DFT results

Compound  Symmetry  System  Theory  Theoretical band gap Eg [eV]
AgZnGa  I4mm  (100) surface, 12.1 Å film  HISS  0.00